{"formula": "tetragonal rutile tin dioxide", "case": "niobium–vacancy complex (Nb_{Sn}–V_{Sn}), minimum-energy configuration at every charge state", "xc": "r2SCAN meta-GGA", "remark": "the supercell may bias an open shell's anisotropy; not checked against measurements", "slope of the formation energy with tensile biaxial strain in the (001) plane (charge -2, Fermi level at the valence band top) [meV/%]": -170, "slope of the formation energy with tensile strain under uniaxial stress along [100] (charge -2, Fermi level at the valence band top, minimum over orientations) [meV/%]": -44, "slope of the formation energy with tensile strain under uniaxial stress along [100] (charge -2, Fermi level at the valence band top, maximum over orientations) [meV/%]": -24}
{"formula": "α-quartz silica", "sg": "P3₂21, No. 154", "case": "magnesium–hydrogen complex (Mg_{Si}–Hᵢ), minimum-energy configuration at every charge state", "xc": "HSE06 hybrid DFT", "remark": "the supercell may bias an open shell's anisotropy; not checked against measurements", "slope of the formation energy with tensile biaxial strain in the (001) plane (charge 0) [meV/%]": -152, "slope of the formation energy with tensile strain under uniaxial stress along [100] (charge 0, minimum over orientations) [meV/%]": -106, "slope of the formation energy with tensile strain under uniaxial stress along [100] (charge 0, maximum over orientations) [meV/%]": -14}
{"formula": "monoclinic zirconia", "sg": "P2₁/c, No. 14", "case": "chlorine–lanthanum complex (Cl_{O}–La_{Zr}), minimum-energy configuration at every charge state", "xc": "r2SCAN meta-GGA", "remark": "the supercell may bias an open shell's anisotropy; unreliable, as a carrier is only weakly bound; not checked against measurements", "slope of the formation energy with tensile biaxial strain in the (001) plane (charge -1, Fermi level at the valence band top) [meV/%]": -475, "slope of the formation energy with tensile strain under uniaxial stress along [100] (charge -1, Fermi level at the valence band top) [meV/%]": -110}
{"formula": "rhombohedral LaAlO3", "sg": "R-3c", "case": "Mn on Al's site, in its lowest form at each charge", "xc": "DD-r²SCAN", "remark": "rough, as the host's stress is far from linear; the supercell may bias an open shell's anisotropy; not checked against measurements", "slope of the formation energy with tensile biaxial strain in the (001) plane (charge 0) [meV/%]": -131, "slope of the formation energy with tensile strain under uniaxial stress along [100] (charge 0, minimum over orientations) [meV/%]": -44, "slope of the formation energy with tensile strain under uniaxial stress along [100] (charge 0, maximum over orientations) [meV/%]": -14}
{"formula": "magnesium oxide (MgO)", "case": "aluminum–nitrogen complex (Al_{Mg}–N_{O}), minimum-energy configuration at every charge state", "xc": "DD-r²SCAN", "remark": "the pair may not be bound; the supercell may bias an open shell's anisotropy; not checked against measurements", "slope of the formation energy with tensile biaxial strain in the (001) plane (charge +2, Fermi level at the valence band top, minimum over orientations) [meV/%]": -65, "slope of the formation energy with tensile biaxial strain in the (001) plane (charge +2, Fermi level at the valence band top, maximum over orientations) [meV/%]": -36, "slope of the formation energy with tensile strain under uniaxial stress along [110] (charge +2, Fermi level at the valence band top, minimum over orientations) [meV/%]": -30, "slope of the formation energy with tensile strain under uniaxial stress along [110] (charge +2, Fermi level at the valence band top, maximum over orientations) [meV/%]": -17}
{"formula": "CaF2", "sg": "Fm-3m", "case": "vacancy of Ca next to interstitial F, in its lowest form at each charge", "xc": "HSE06 hybrid DFT", "remark": "the supercell may bias an open shell's anisotropy; not checked against measurements", "slope of the formation energy with tensile biaxial strain in the (001) plane (charge -2, Fermi level at the valence band top) [meV/%]": -181, "slope of the formation energy with tensile strain under uniaxial stress along [110] (charge -2, Fermi level at the valence band top, minimum over orientations) [meV/%]": -65, "slope of the formation energy with tensile strain under uniaxial stress along [110] (charge -2, Fermi level at the valence band top, maximum over orientations) [meV/%]": -28}
{"formula": "ordered Hf₀.₅Zr₀.₅O₂", "sg": "Pc, No. 7", "case": "carbon–strontium complex (C_{O}–Sr_{Hf}), chemically ordered alloy, most stable configuration at every charge state", "xc": "r2SCAN meta-GGA", "remark": "the supercell may bias an open shell's anisotropy; not checked against measurements", "slope of the formation energy with tensile biaxial strain in the (001) plane (charge -1, Fermi level at the valence band top) [meV/%]": -237, "slope of the formation energy with tensile strain under uniaxial stress along [100] (charge -1, Fermi level at the valence band top) [meV/%]": -80}
{"formula": "cubic yttrium oxide", "case": "fluorine–germanium complex (F_{O}–Ge_{Y}), minimum-energy configuration at every charge state", "xc": "HSE06 hybrid DFT", "remark": "the supercell may bias an open shell's anisotropy; not checked against measurements", "slope of the formation energy with tensile biaxial strain in the (001) plane (charge -1, Fermi level at the valence band top, minimum over orientations) [meV/%]": -101, "slope of the formation energy with tensile biaxial strain in the (001) plane (charge -1, Fermi level at the valence band top, maximum over orientations) [meV/%]": -44, "slope of the formation energy with tensile strain under uniaxial stress along [110] (charge -1, Fermi level at the valence band top, minimum over orientations) [meV/%]": -61, "slope of the formation energy with tensile strain under uniaxial stress along [110] (charge -1, Fermi level at the valence band top, maximum over orientations) [meV/%]": 15}
{"formula": "beta-Si3N4", "sg": "P63/m", "case": "P on Si's site next to Ti on Si's site, in its lowest form at each charge", "xc": "r2SCAN meta-GGA", "remark": "the supercell may bias an open shell's anisotropy; not checked against measurements", "slope of the formation energy with tensile biaxial strain in the (001) plane (charge 0) [meV/%]": -64, "slope of the formation energy with tensile strain under uniaxial stress along [100] (charge 0, minimum over orientations) [meV/%]": -59, "slope of the formation energy with tensile strain under uniaxial stress along [100] (charge 0, maximum over orientations) [meV/%]": 16}